When Mg2Mn3O8 (C2/m) is calculated with r2SCAN+U, the ΔE_f is -2.26 eV atom⁻¹. When SrCoAl4 (Pmma) is calculated with linear response in r2SCAN, the λ_e-ph is 0.29.